Calculated properties

compound & symmetry & theory & result & expt. \\
\hline
tetragonal ordered Sr0.5Ca0.5Er3Ir7Si7 & No. 99 & DFT-r2SCAN & incompressibility 159 GPa & - \\
hexagonal LaNi2 & No. 191 & DFT-r2SCAN & ΔHf -0.26 eV per atom & LaNi2 (phase not stated): formation enthalpy -59.9 kJ/mol \\
monoclinic Na22Sb7S31 & No. 3 & DFT-HSE06 & computed lowest direct bandgap 1.65 eV & - \\
Be8Se3S5 & Cm & DFT-HSE06 & ΔHf -1.08 eV per atom & - \\